Computed values

| crystal | theory | remark | zero-frequency dielectric constant |
|---|---|---|---|
| amorphous Si50B45P5 oxide | r2SCAN meta-GGA | a learned potential made the glass | 3.60 |
| amorphous Si70P30 oxide | r2SCAN meta-GGA | a learned potential made the glass | 4.37 |
| melt-quenched amorphous niobium hafnium lanthanum titanium oxide (Hf/(Nb+Hf+La+Ti) = 0.3, La/(Nb+Hf+La+Ti) = 0.2, Ti/(Nb+Hf+La+Ti) = 0.1) | r2SCAN meta-GGA | a learned potential made the glass | 23.3 |
| melt-quenched amorphous SiN (atomic ratio Si:N = 46:54, 3.144 g/cc) | r2SCAN meta-GGA | a learned potential made the glass | 9.76 |
| melt-quenched amorphous B0.36C0.28N0.36:H (50 at.% H, 2.080 g/cc) | r2SCAN meta-GGA | a learned potential made the glass | 5.39 |
| melt-quenched amorphous SiN (atomic ratio Si:N = 72:28, 2.273 g/cc) | r2SCAN meta-GGA | a learned potential made the glass | 12.9 |
| amorphous B37N31Si17H15 at 2.636 g/cm³ | r2SCAN meta-GGA | a learned potential made the glass | 12.9 |
| amorphous Hf oxynitride with 35% N | r2SCAN meta-GGA | a learned potential made the glass | 23.2 |
| melt-quenched amorphous lanthanum hafnium oxide (Hf/(La+Hf) = 0.09) | r2SCAN meta-GGA | a learned potential made the glass | 26.5 |
| melt-quenched amorphous zinc silicon tungsten gallium oxide (Si/(Zn+Si+W+Ga) = 0.3, W/(Zn+Si+W+Ga) = 0.2, Ga/(Zn+Si+W+Ga) = 0.05) | r2SCAN meta-GGA | a learned potential made the glass | 8.62 |
| melt-quenched amorphous hafnium aluminum zirconium tantalum oxide (Al/(Hf+Al+Zr+Ta) = 0.3, Zr/(Hf+Al+Zr+Ta) = 0.16, Ta/(Hf+Al+Zr+Ta) = 0.14) | r2SCAN meta-GGA | a learned potential made the glass | 17.0 |
| melt-quenched amorphous Si0.259C0.397N0.345:H (42 at.% H, 2.469 g/cc) | r2SCAN meta-GGA | a learned potential made the glass | 6.23 |